Computed values

Crystal, Space group, System, Theory, Remark, Result
alpha-quartz SiO₂, P3₂21, "pair made of Si-site C and O-site F, charge +1, C1 symmetry, local vibrational mode: the 4th highest of 4, mainly a stretch of Si-F, in a phonon gap", r2SCAN meta-GGA, "its lab check passed, but had no case like this; may lie within the host's longitudinal optical band", "Δω_harm (²⁸Si→³⁰Si, one Si at 1.59 Å from defect F) -13.2 cm⁻¹"
the reaction CHCHO* → HCO* + CH* on W(110), -, -, RPBE//rev-vdW-DF2, not checked against measurements, "surface reaction energy ΔE, each adsorbate in its own cell -0.89 eV"
ZnInGaO4, R3m, "Si on Ga's site, ordered model, charge +1", r2SCAN meta-GGA, -, d_Si–O (3 nearest O) 1.72 Å; k_stretch(Si–O) for the 3 nearest O atoms 11.6 eV/Å²; 4th shortest Si–O interatomic distance 1.80 Å; spring constant along the line from silicon to the 4th closest oxygen atom 3.8 eV/Å²; 5th shortest Si–O interatomic distance 1.84 Å; spring constant along the line from silicon to the 5th closest oxygen atom 2.5 eV/Å²
"Sn-substituted InP (F-43m, 3.7% Sn occupancy on the In site, 7.3×10²⁰ cm⁻³)", -, "neutral dopants in a periodic supercell, undoped r2SCAN+rVV10 lattice parameters", r2SCAN meta-GGA, the same calculation in HSE06 missed its lab check, "SOC-induced change in the optical effective mass (undoped host, rigid-band approximation, same electron concentration) 1 %"
PtCl₂(CO)₂···SiCl₂ reactant complex on the gas-phase insertion pathway to Pt(SiCl₃)Cl(CO)₂, -, spin singlet, ωB97M-V//ωB97X-D3(BJ), not checked against measurements, 298 K enthalpy referenced to the isolated reactants -36.0 kJ/mol
interstitial hydrogen impurity just beneath the (111) face of copper, -, "9.9 H/nm² adlayer (5 per cell), weakest-bound atom placed in its most stable position 2.15 to 4.3 Å beneath the surface, all others adsorbed", r2SCAN+rVV10 on rescaled rev-vdW-DF2 geometries, the same calculation in rev-vdW-DF2 missed its lab check on pure metals, ΔE vs. H(ads) 0.70 eV
"single Mg atom on free-standing ML h-BN with an B-rich 5-7 tilt grain boundary (B-B bonds, misorientation 21.8°)", -, "relaxed adsorption configuration, approached from below", r2SCAN+rVV10, -, net Bader charge of Mg 0.08 e; μ_Mg (Hirshfeld) 0.00 Bohr magnetons; M_tot 0 Bohr magnetons; nearest-neighbour Mg–B distance 3.79 Å; nearest-neighbour Mg–N distance 3.88 Å
O on As's site with added H near the interface of Al2O3 on As-terminated In0.5Ga0.5As(001), -, "top interface Al₂O₃/In₀.₅Ga₀.₅As(001) with As termination, no. 1, 4.4 Å on the In₀.₅Ga₀.₅As side", HSE06 hybrid DFT, one site in one model; its depth differs with its charge; not checked against measurements, defect passivation energy with a reservoir of H₂ molecules and a mid-gap Fermi level in In₀.₅Ga₀.₅As (negative for an exothermic reaction) -0.21 eV